PBEsol run on CaMg3Se4 (Cm), uniaxial strain ε = -2.4% along [010] finished: static relative permittivity = 7.3
HSE06 run on Rb2ZnSnTe4 (I-42m) finished: calculated energy gap = 1.51 eV
optB88-vdW run on GaAlN2 (R3m), +2.4% biaxial strain in the (0001) plane finished: calculated minimum direct band gap = 2.286 eV
optB86b-vdW run on NbTiMo4 (P3m1) (remark: doubtful: the average over energy may be far from the value at the Fermi level itself, and can even change the other way) finished: electronic DOS in a window of about ±0.2 eV centered on the Fermi energy = 0.715 states/eV per atom
SCAN run on Ga2B3P5 (Imm2) finished: calculated energy gap = 0.44 eV
PET-OMat-S (machine-learned potential) run on Ti2PdPtGe2 (P-4m2) finished: ΔE_mix vs. F-43m TiPtGe and F-43m TiPdGe = 1.032 meV per atom
LAK run on Mg6IrRh2 (P-3m1) finished: electronic DOS in a window of about ±0.2 eV centered on the Fermi energy = 0.310 states/eV per atom
PET-OMat-S (machine-learned potential) run on Pb3SnSe3Te (R3m), -3% (0001) biaxial strain (remark: doubtful: the cell's symmetry or starting geometry may have kept it from a lower structure) finished: atomic volume = 29.9 A^3/atom
PBEsol run on In3Ga3P5As (P3m1) (remark: without LO-TO splitting) finished: highest optical phonon frequency at Γ = 367 cm-1
r2SCAN run on ZnPbP2 (I-42d) finished: cell length a = 5.740 Å, c = 11.59 Å, crystallographic density D_x = 5.819 g/cm³, mean nearest-neighbour distance = 2.439 Å, shortest Pb–X distance (X in the first shell) = 2.619 Å, maximum first-shell bond length around lead = 2.619 Å
PBEsol run on MgHgBeS3 (Imm2), -4.5% biaxial strain in the (001) plane finished: atomic volume = 19.4 A^3/atom
HSE06 run on Na2HgSe2 (I4/mmm), +0.8% (001) biaxial strain finished: calculated minimum direct band gap = 2.372 eV
HSE06 run on Heusler Co2MnGa, uniaxial strain ε = +3% along [111] (remark: doubtful) finished: atomic volume = 13.8 A^3/atom
BEEF-vdW run on BaCaAg2As2 (P-3m1) finished: c44 = 24.15 GPa, Hill-averaged Poisson ratio = 0.255, isotropic aggregate V_P = 3.724 km/s, transverse elastic wave velocity in the polycrystal = 2.135 km/s, elastic-constant Debye temperature T_D = 238.4 K
r2SCAN run on ZrSnC2 (P3m1) finished: crystallographic density D_x = 5.967 g/cm³, mean nearest-neighbour distance = 2.191 Å, cell length a = 3.640 Å, c = 5.673 Å, mean distance d_avg of the 4 nearest atoms from the Sn site = 2.203 Å
PET-OMAD-S (machine-learned potential) run on PbGe3Si6 (Imm2) finished: formation energy from the elements = 0.11 eV atom⁻¹